Computed values

formula  symmetry  system  method  result
CoNi3Si8  Cmmm  +1.5% uniaxial strain along [001]  DFT-PBE  longest distance from Si to its first shell of neighbours 2.707 Å; mean transverse strain -0.418 %
NbMoGe2Si2  F222  -1.5% [100] uniaxial strain  DFT (r2SCAN)  longest distance from Si to its first shell of neighbours 3.292 Å; mean transverse strain 0.384 %
VSi  Amm2  +0.5% [001] uniaxial strain  DFT-PBE  longest distance from Si to its first shell of neighbours 2.979 Å
SnSi2O6  C222  +1.2% [010] uniaxial strain  DFT-PBEsol  longest distance from Si to its first shell of neighbours 1.624 Å; mean transverse strain -0.398 %
ZrTiSi2  Pmn21  (001)-plane biaxial strain: -0.5%  DFT-PBEsol  longest distance from Si to its first shell of neighbours 2.915 Å; strain normal to the (001) plane 0.260 %
SiGe  P2/c  (001)-plane biaxial strain: +4.5%  DFT-PBE  longest distance from Si to its first shell of neighbours 2.897 Å; strain normal to the (001) plane -2.233 %
TiVSi4  Amm2  -2.4% biaxial strain in the (010) plane  DFT-PBEsol  longest distance from Si to its first shell of neighbours 3.004 Å; strain normal to the (010) plane 2.051 %
Si2GeO6  C222  +2% uniaxial strain along [100]  DFT-PBEsol  longest distance from Si to its first shell of neighbours 1.622 Å; mean transverse strain -0.708 %
SiGe5N8  Cc  (001)-plane biaxial strain: -2.4%  DFT-PBEsol  longest distance from Si to its first shell of neighbours 1.743 Å; strain normal to the (001) plane 1.644 %
PtNiSi2  Pmn21  (001)-plane biaxial strain: -1.6%  DFT (LDA)  longest distance from Si to its first shell of neighbours 2.689 Å; strain normal to the (001) plane 1.767 %
ZrTiV2Co4Si4  Pm  -2% biaxial strain in the (001) plane  DFT-PBE  longest distance from Si to its first shell of neighbours 2.670 Å; strain normal to the (001) plane 1.674 %
NbNiSi4  F222  at 2 GPa  DFT-PBE  longest distance from Si to its first shell of neighbours 2.721 Å; change in volume -1.312 %
SnSi7  Pm  (001)-plane biaxial strain: +0.5%  DFT-PBEsol  longest distance from Si to its first shell of neighbours 2.576 Å; strain normal to the (001) plane -0.319 %
Li2Si2O5  Ccc2  +1% biaxial strain in the (001) plane  DFT-PBEsol  longest distance from Si to its first shell of neighbours 1.667 Å; strain normal to the (001) plane -0.583 %
Ge2Si  C2/m  (010)-plane biaxial strain: -0.5%  DFT-PBEsol  longest distance from Si to its first shell of neighbours 2.412 Å; strain normal to the (010) plane 0.246 %
orthorhombic TiNiSi  -  (010)-plane biaxial strain: -1.5%  DFT-PBEsol  longest distance from Si to its first shell of neighbours 2.608 Å; strain normal to the (010) plane 1.397 %